Computed values

AM05 gives K2CaCdSb2 in P-4m2 (+1.2% uniaxial strain along [100]) a total energy per atom referenced to zero strain of 0.577 meV per atom and a longitudinal stress in uniaxial tension (+) or compression (−) of 0.478 GPa.
PET-MAD-S 1.6 (machine-learned potential) gives zinc-blende BeTe (-0.5% [001] uniaxial strain) a total energy per atom referenced to zero strain of 0.011 meV per atom and a longitudinal stress in uniaxial tension (+) or compression (−) of -0.189 GPa.
r2SCAN+rVV10 predicts that ThOsH6 (thorium osmium hydride) in R-3m (ε_biax = +3% in the (10-10) plane, all other strains zero) has a total energy per atom referenced to zero strain of 11.72 meV per atom and an average of the two in-plane principal stresses (tension taken as positive) of 6.853 GPa.
r2SCAN+D3(BJ) predicts that CaAgSeCl in R-3m (+1.5% (0001) biaxial strain) has a total energy per atom referenced to zero strain of 2.118 meV per atom and an average of the two in-plane principal stresses (tension taken as positive) of 0.898 GPa.